bare tungsten(110), reaction Hf(NMe2)4 → C8H23HfN4* + H* (by C-H scission; Hf(NMe2)4 = tetrakis(dimethylamido)hafnium) at a full inhibitor layer of trimethylamine (bound by NMe3 → C3H8N* + ½ H2; 3.4 per nm²), less one molecule per cell,, supercell area 1.48 nm², p_gas = 10 Pa; transition-state theory on optB88-vdW//r²SCAN+rVV10 (remark: not checked against measurements; assumes that the H is carried off; with estimated vibrations); log10(net TOF / s⁻¹) at 150 °C, without competing reactions -8.0; log10(net TOF / s⁻¹) at 250 °C, without competing reactions -7.8; log10(net TOF / s⁻¹) at 350 °C, without competing reactions -7.6
amorphous HfO2 with 6.7 OH per nm², reaction CH3O3S* + H* → MeSO3H at a full inhibitor layer of methanesulfonic acid (bound by MeSO3H + OH* → CH3SO3* + H2O; 4.2 per nm²), 1.19 nm² cell; transition-state theory on r²SCAN+rVV10 (remark: this method missed its lab check on layers' densities and losses; a higher saddle may lie on the way; one patch of a glass that a learned potential made; the loss may only thin the layer); log10(net TOF / s⁻¹) at 150 °C, without competing reactions -8.7; log10(net TOF / s⁻¹) at 250 °C, without competing reactions -3.5; log10(net TOF / s⁻¹) at 350 °C, without competing reactions 0.1; log10(net TOF / s⁻¹) at 450 °C, without competing reactions 2.6
Si(100)-(2×1), with one H on each dimer atom, reaction HfCp2Cl2 → Hf(C5H5)2Cl* + Cl* (opening one of the surface's Si-Si bonds; HfCp2Cl2 = dichlorobis(cyclopentadienyl)hafnium), 1.18 nm² cell, gas at 10 Pa; transition-state theory on r²SCAN+rVV10 (remark: this method missed its lab check on sticking probabilities; a lower path may exist; the product can fall back, so it assumes a further step that takes 1 s; the saddle may be that of another motion; with estimated vibrations); log10(net TOF / s⁻¹) at 150 °C, without competing reactions -22.6; log10(net TOF / s⁻¹) at 250 °C, without competing reactions -18.6; log10(net TOF / s⁻¹) at 350 °C, without competing reactions -16.8; log10(net TOF / s⁻¹) at 450 °C, without competing reactions -16.5
Mo(110), with half a layer of O in threefold hollows (2×1), reaction H2 → H* + H* (with one H going to the surface's O), 1.12 nm² cell, gas at 10 Pa; transition-state theory on rev-vdW-DF2//r²SCAN+rVV10 (remark: r2SCAN+rVV10 missed its lab check on barriers; the product can fall back, so it assumes a further step that takes 1 s; with estimated vibrations); log10(net TOF / s⁻¹) at 150 °C, without competing reactions -9.1; log10(net TOF / s⁻¹) at 250 °C, without competing reactions -9.4; log10(net TOF / s⁻¹) at 350 °C, without competing reactions -9.6; log10(net TOF / s⁻¹) at 450 °C, without competing reactions -9.8
native copper oxide modeled as Cu2O(100) with 5.6 bridging OH nm⁻², reaction O-H* + HfI4 → O-HfI3* + HI, supercell area 1.43 nm², p_gas = 10 Pa; transition-state theory on r²SCAN+rVV10 (remark: this method missed its lab check on sticking probabilities; includes a rearrangement of the surface; with estimated vibrations); log10(net TOF / s⁻¹) at 150 °C, without competing reactions 0.1; log10(net TOF / s⁻¹) at 250 °C, without competing reactions 2.4; log10(net TOF / s⁻¹) at 350 °C, without competing reactions 3.7; log10(net TOF / s⁻¹) at 450 °C, without competing reactions 3.8
bare copper(111), reaction IiPr → C9H15N2* + H* (by C-H scission; IiPr = 1,3-diisopropylimidazol-2-ylidene), supercell area 1.48 nm², p_gas = 10 Pa; transition-state theory on rev-vdW-DF2//r²SCAN+rVV10 (remark: this method missed its lab check on sticking probabilities; assumes that the H is carried off); log10(net TOF / s⁻¹) at 150 °C, without competing reactions -2.9; log10(net TOF / s⁻¹) at 250 °C, without competing reactions 0.1; log10(net TOF / s⁻¹) at 350 °C, without competing reactions 2.1; log10(net TOF / s⁻¹) at 450 °C, without competing reactions 2.9
a-SiO2 with a surface OH coverage of 4.1 per nm², reaction Ru(tmm)(CO)3 → Ru(tmm)(CO)2* + CO (Ru(tmm)(CO)3 = tricarbonyl(trimethylenemethane)ruthenium) at a full inhibitor layer of 2,2,6,6-tetramethyl-3,5-heptanedione (enol) (bound by Hthd + OH* → C11H19O2* + H2O; 1.4 per nm²), less one molecule per cell,, supercell area 1.45 nm², p_gas = 10 Pa; transition-state theory on optB88-vdW//r²SCAN+rVV10 (remark: not checked against measurements; from a constrained structure, not a true saddle; one patch of a glass that a learned potential made; the constraint may raise the top; the slab has a lower form; with estimated vibrations); log10(net TOF / s⁻¹) at 150 °C, without competing reactions -17.3; log10(net TOF / s⁻¹) at 250 °C, without competing reactions -14.3; log10(net TOF / s⁻¹) at 350 °C, without competing reactions -12.3
a-Al2O3 with a surface OH coverage of 7.2 per nm², reaction O-H* + MoF6 → O-MoF5* + HF at a full inhibitor layer of acetic acid (bound by AcOH + OH* → C2H3O2* + H2O; 5.4 per nm²), less one molecule per cell,, supercell area 1.11 nm², p_gas = 10 Pa; transition-state theory on rev-vdW-DF2//r²SCAN+rVV10 (remark: not checked against measurements; one patch of a glass that a learned potential made; the reference layer relaxed to a lower form; the slab has a lower form; with estimated vibrations); log10(net TOF / s⁻¹) at 250 °C, without competing reactions -15.1; log10(net TOF / s⁻¹) at 400 °C, without competing reactions -12.0; log10(net TOF / s⁻¹) at 550 °C, without competing reactions -10.0
amorphous Si3N4 with surface densities of 4.3 NH2 and 4.3 NH per nm², reaction Ge2H6 → Ge2H5* + H* (with the H going to the surface's N, opening one of the surface's Si-N bonds), supercell area 1.16 nm², p_gas = 10 Pa; transition-state theory on r²SCAN+rVV10 (remark: this method missed its lab check on sticking probabilities; its edge-sharing tetrahedra may be unusually reactive; one patch of a glass that a learned potential made; the product can fall back, so it assumes a further step that takes 1 s; the slab has a lower form; with estimated vibrations); log10(net TOF / s⁻¹) at 150 °C, without competing reactions -11.9; log10(net TOF / s⁻¹) at 250 °C, without competing reactions -12.0; log10(net TOF / s⁻¹) at 350 °C, without competing reactions -12.1; log10(net TOF / s⁻¹) at 450 °C, without competing reactions -12.1
bare ruthenium(0001), reaction ethanedithiol → C2H5S2* + H* (by S-H scission; ethanedithiol = 1,2-ethanedithiol), supercell area 1.01 nm², p_gas = 10 Pa; transition-state theory on rev-vdW-DF2//r²SCAN+rVV10 (remark: this method missed its lab check on sticking probabilities; an upper limit; no saddle was found); log10(net TOF / s⁻¹) at 150 °C, without competing reactions 4.4; log10(net TOF / s⁻¹) at 250 °C, without competing reactions 4.4; log10(net TOF / s⁻¹) at 350 °C, without competing reactions 4.3; log10(net TOF / s⁻¹) at 450 °C, without competing reactions 4.3
a-TiO2 with a surface OH coverage of 4.1 per nm², reaction O-H* + MoO2Cl2 → O-MoO2Cl* + HCl at a full inhibitor layer of butylphosphonic acid (bound by BuPO3H2 + OH* → PC4H10O3* + H2O; 3.4 per nm²), supercell area 1.46 nm², p_gas = 10 Pa; transition-state theory on rev-vdW-DF2//r²SCAN+rVV10 (remark: not checked against measurements; a higher saddle may lie on the way; an unconfirmed saddle; one patch of a glass that a learned potential made; the separated products may be too high; with estimated vibrations); log10(net TOF / s⁻¹) at 250 °C, without competing reactions -24.3; log10(net TOF / s⁻¹) at 400 °C, without competing reactions -19.0; log10(net TOF / s⁻¹) at 550 °C, without competing reactions -15.7
pristine TiN(100), reaction [C4H9S]* + MoCp2H2 → H* + [C4H9S]MoH(C5H5)2 (MoCp2H2 = bis(cyclopentadienyl)dihydridomolybdenum) at a full inhibitor layer of butanethiol (bound by BuSH → C4H9S* + ½ H2; 5.6 per nm²), supercell area 1.78 nm², p_gas = 10 Pa; transition-state theory on r²SCAN+rVV10 (remark: not checked against measurements; from a constrained structure, not a true saddle; the final products' energy is unknown; the reference layer relaxed to a lower form; with estimated vibrations); log10(net TOF / s⁻¹) at 150 °C, without competing reactions -50.1; log10(net TOF / s⁻¹) at 250 °C, without competing reactions -40.7; log10(net TOF / s⁻¹) at 350 °C, without competing reactions -34.3
hydroxylated m-ZrO2(-111) with 4.5 × 10¹⁴ bridging OH/cm², reaction [C2H5O]* + MoO2Cl2 → Cl* + [C2H5O]MoO2Cl at a full inhibitor layer of ethanol (bound by EtOH + OH* → C2H5O* + H2O; 4.5 per nm²), less one molecule per cell,, supercell area 1.33 nm², p_gas = 10 Pa; transition-state theory on r²SCAN+rVV10 (remark: not checked against measurements; no saddle was found; the products lie above the transition state; with estimated vibrations); log10(net TOF / s⁻¹) at 250 °C, without competing reactions 2.0; log10(net TOF / s⁻¹) at 400 °C, without competing reactions 4.2; log10(net TOF / s⁻¹) at 550 °C, without competing reactions 4.1